DFT results

| Formula | Case | Theory | ⁶⁹Ga quadrupole coupling constant [MHz] | Spin-up minus spin-down electron count in the atom's Voronoi cell [electrons] |
|---|---|---|---|---|
| hexagonal GaN | Mn(Ga), charge +2, spin 1, about C3v symmetry, nucleus: Ga with 4 N at 1.94 to 1.97 Å, 6.08 Å from the atom with the most spin, mean of 6 alike | DD-PBE0 on HSE06 geometries | 6.74 | 0.000 |